Computed values

Task: estimate the ωB97X-D3(BJ) result for gaseous Hf(SiMe3)Cl3⁻ (doublet, anion of: trichloro(trimethylsilyl)hafnium).
Answer: minimum Hirshfeld spin population on any Cl atom 0.03 and maximum Hirshfeld spin population on a single Cl atom 0.04

Task: estimate the r2SCAN meta-GGA result for antipolar orthorhombic Pbca Hf0.25Zr0.75O2 with 4.69% uncompensated O vacancies on the O sites (no applied stress, one SQS realization with cell contents Zr24Hf8O61) (remark: not checked against measurements).
Answer: minimum pseudocubic lattice parameter 5.039 Å, intermediate edge length of the pseudocubic cell 5.061 Å and pseudocubic long-axis length 5.259 Å

Task: estimate the PBE0-D3(BJ) result for the gas-phase reaction Cu(hfac)2(NHMe2) → Cu(hfac)2 + HNMe2 (hfac: hexafluoroacetylacetonato).
Answer: initial-state Cu-N bond length for the ligand that is lost 2.018 Å, total Wiberg-Mayer bond order to the leaving ligand 0.31, relaxed force constant of the breaking bond 121 N/m, sum of Bader atomic charges over the leaving ligand in the reactant 0.20 e and ΔE_elec for dissociation into unrelaxed fragments 167 kJ/mol

Q: What does RPBE//rev-vdW-DF2 give for CCC* → C2* + C* on Ir(211) (remark: the barrier may be too low, as DFT didn't follow the whole path)?
A: The activation energy (E_a) relative to the adsorbed reactant state is 1.37 eV.

Task: estimate the r2SCAN meta-GGA result for an O atom (bonded to 1 In and 3 Zn; 2.53 Å from the defect) at interstitial H (charge -1; as H on metal; nearest metals Zn at 1.7 Å, Zn at 1.7 Å, Zn at 1.8 Å, Zn at 2.8 Å and In at 3.2 Å) in amorphous indium zinc oxide with an atomic In:Zn ratio of 1:2 (remark: not checked against measurements; a learned potential made the glass; it may ionize in a larger cell; usually not the lowest form at this charge; without the cell's charged background, about 0.2 eV higher per unit of positive charge; with the core hole its sign may differ).
Answer: initial-state ΔBE(O 1s) vs. the O mean in the defect-free film -0.13 eV and initial-state contribution to the O 1s binding energy shift, referenced to the same atom with no defect present -0.22 eV

Task: estimate the r2SCAN on r2SCAN+rVV10 geometries result for an O atom (bonded to Mo, and to 3 W of the surface) of intact adsorbed MoO2Cl2 on bare W(110) (coverage 0.88 per nm²) (remark: partly dissociated, with a bond stretched by over 18%; at best metastable, as a reacted form is lower).
Answer: ground-state Bader charge of O -1.20 e, final-state Bader charge of O, including the core-hole charge -0.81 e and increase in the adsorbate's Bader electron population with the core hole (an overestimate of the charge transfer) 0.73

Q: What does r2SCAN + a wind-force scattering model give for the hop of a single Rh impurity into an adjacent Ru vacancy in ruthenium (space group P63/mmc) (d = 2.7 Å, Δ(x, y, z) = (1, 1, 0) in fractional coordinates) (remark: this method missed its lab check; the calculated sign isn't robust; its sign is often wrong in transition metals)?
A: The wind effective charge–resistivity product K for current along the hop direction (negative if the atom is pushed with the electrons) is 6 μΩ·cm.

Task: estimate the r2SCAN meta-GGA result for polar orthorhombic (Pca21) HfO2 with La on 3.12% of the cation sites and Ta on 3.12% of the cation sites (stress-free, one quasi-random Hf30LaTaO64 cell, single domain, axis 1 the long one and 3 along the polarization as counted from fluorite) (remark: not checked against measurements).
Answer: e33 -1.39 C/m², e31 -2.10 C/m², e32 -1.49 C/m², e15 -0.32 C/m² and e24 0.66 C/m²

Task: estimate the r2SCAN meta-GGA result for a Zn atom (bonded to 4 O; 3.65 Å from the defect) at an O vacancy holding one H (charge +1; as H on metal; the missing O was bonded to 2 Ga and 1 Zn; nearest metals Ga at 1.8 Å, Zn at 2.1 Å, Ga at 2.3 Å, Zn at 2.9 Å and In at 3.2 Å) in amorphous In-Ga-Zn oxide (In:Ga:Zn = 2:1:2) (remark: such values missed their lab check; a learned potential made the glass; the sign means little, as η is near 1).
Answer: ⁶⁷Zn quadrupole coupling constant (C_Q) -13.8 MHz and EFG tensor asymmetry 0.99

Task: estimate the r2SCAN meta-GGA result for the N interstitial at the coincidence-lattice interface between Al3Sc(111) and Ru(0001) (most stable site, 1 solute atom per 0.87 nm² of interface area, commensurate at 3:13 surface cells, rotation 16.1°, ε(Ru) = 2.7% and 2.7%) (remark: an idealized interface, with no sites tried inside the Ru).
Answer: shortest N–Al interatomic distance involving the solute 1.98 Å, shortest N–Sc interatomic distance involving the solute 2.16 Å, Bader charge of the nitrogen solute -2.65 e and Voronoi polyhedral volume of the N solute atom 8.9 Å^3

Task: estimate the HSE06 on r2SCAN geometries result for a Ga atom (bonded to 4 O at 1.83 to 1.85 Å) in InGaZnO4 in the amorphous state (quenched structure 6, no defects) (remark: such values missed their lab check; a learned potential made the glass).
Answer: ⁷¹Ga C_Q 12.9 MHz

Task: estimate the B3LYP-D4/C-PCM result for aqueous-phase H2O2 oxidation of the Ge-H bond in the GeH(GeH3)2-H cluster model of Ge (oxidation in a single elementary step, 1 molar etchant, 2 more waters included explicitly) (remark: this method missed its lab check; B3LYP-D4 and ωB97M-V disagree, so the saddle may be misplaced; ωB97M-V's barriers for Ge and SiGe are far above those from measured etch rates).
Answer: Gibbs free energy at 25 °C of the upper point relative to the lower point (points taken from the ωB97M-V barrier) 111.4 kJ/mol

Q: What does rev-vdW-DF2 give for H transfer to the surface, SiH3OC(CH3)(CHC(CH3)(O))* → SiH2OC(CH3)(CHC(CH3)(O))* + H*, on Cu(111) (remark: it probably has a faster way to split)?
A: The d_TS(Si-H), breaking bond is 1.79 Å, the transition-state imaginary-mode wavenumber with immobile slab atoms, sign dropped is 63 cm⁻¹, the total net Bader charge of the adsorbed species in the TS geometry is -0.23 e and the change in forward activation energy on including zero-point energy is -0.05 eV.

Q: What does r2SCAN meta-GGA give for tetragonal (P42/nmc) HfO2 doped with 75 at.% Zr (cation basis) (no applied stress, one SQS realization with cell contents Zr24Hf8O64) (remark: the same calculation in r2SCAN+rVV10 missed its lab check)?
A: The average clamped static dielectric constant is 65.1, the smallest principal component of the clamped static dielectric tensor is 17.7, the intermediate principal clamped static permittivity ε^S is 87.2 and the maximum principal static dielectric constant, strain-clamped is 90.2.

Task: estimate the RPBE result for an ordered alloy with Sn on 1 of 32 Si sites in Si (space group Fd-3m) (neutral Si31Sn cell of symmetry I-43m, in tension along [111], other stresses relaxed).
Answer: true stress at 15% elongation 17.1 GPa, true stress at 17.5% elongation 17.5 GPa, true stress at 20% elongation 17.2 GPa and true stress at 22.5% elongation 5.37 GPa

Q: What does HSE06 (partly with r2SCAN force constants) + T-matrix and Boltzmann transport give for the lithium interstitial (Li_i) in c-boron nitride (charge +1, defect conc. 1E20 cm-3, w/o free-carrier scattering) (remark: the same calculation in r2SCAN missed its lab check on dopants that give free carriers; the defect's scattering is probably a little low)?
A: The k_L (T = 200 K) is 1430 W/(m·K), the k_L (T = 400 K) is 493 W/(m·K) and the k_L (T = 600 K) is 354 W/(m·K).